First-principles data

When Mn_Zn in ZnO (zinc(II) oxide) (charge +1, spin 2, about Cs symmetry, nucleus: Zn with 4 O at 1.96 to 2.02 Å, 3.27 Å from the atom with the most spin, mean of 2 alike) is calculated with DD-PBE0 on HSE06 geometries (remark: the isotropic part lacks core polarization), the isotropic part of the zinc-67 hyperfine coupling is 1.07 MHz and the Zn-67 anisotropic HFCC A_dip (A∥ = A_iso + 2A_dip) is 0.14 MHz.
We ran HSE06 on the Zn_Si-Zn_Si complex in Si (elemental silicon) (charge 0, spin 1, about D3d symmetry, nucleus: Zn with 3 Si at 2.38 Å and 1 Zn at 2.80 Å, part of the defect, 2.38 Å from the atom with the most spin, mean of 2 alike) (remark: the ground state is unsure; probably depends on the cell's size; the isotropic part lacks core polarization) and found that its isotropic part of the zinc-67 hyperfine coupling is -15.9 MHz and its Zn-67 anisotropic HFCC A_dip (A∥ = A_iso + 2A_dip) is -3.18 MHz.
When interstitial Ga in InGaZnO4 (P2/m) (Ga and Zn ordered in rows, charge +2, spin 1/2, about Cs symmetry, nucleus: Zn with 5 O at 1.93 to 2.14 Å, 4.81 Å from the atom with the most spin, mean of 2 alike) is calculated with PBEsol on HSE06 geometries (remark: this charge is never the stable one; the isotropic part lacks core polarization), the isotropic part of the zinc-67 hyperfine coupling is 12.7 MHz and the Zn-67 anisotropic HFCC A_dip (A∥ = A_iso + 2A_dip) is 0.25 MHz.
We ran HSE06 on the H_i-Zn_In complex in bixbyite indium sesquioxide (charge +1, spin 1/2, on the In site with 6 O at a mean 2.19 Å, about C1 symmetry, nucleus: Zn with 4 O at 1.97 to 2.12 Å, part of the defect, 2.61 Å from the atom with the most spin) (remark: the isotropic part lacks core polarization) and found that its isotropic part of the zinc-67 hyperfine coupling is -20.3 MHz and its Zn-67 anisotropic HFCC A_dip (A∥ = A_iso + 2A_dip) is 1.38 MHz.